With PBE+U, we obtain for PbMnF5 (C2/c, monoclinic) a volume of 17.2 Å³ per atom. With DFT-r2SCAN, we obtain for a sheet of WNbTe4 a work function of 4.99 eV. With DFT-r2SCAN, we obtain for iron diantimonide (Pnnm, orthorhombic) a net spin moment of 0.38 μB per atom. With DFT-r2SCAN, we obtain for a sheet of TiSnS4 (ε_biax = +3% in plane) an energy difference ΔE with respect to the unstrained lattice of 18.42 meV per atom and an average in-plane stress (tensile positive) of 2.489 N/m. With GLLB-SC, we obtain for MgZn3O4 (P3m1) (+1.6% biaxial strain in the (0001) plane) an average electron effective mass of 0.29 m_0. Calculations on GeBiGaTe4 (R3m) with rev-vdW-DF2 yield a ΔEf of -0.15 eV/atom. Calculations on a sheet of MgP2SnS6 with DFT (LDA) yield a conduction band minimum below the vacuum level of 4.04 eV. With LAK, we obtain for CoIr (P63/mmc, hexagonal) (remark: not the ground state) a calculated Eg of 0.00 eV.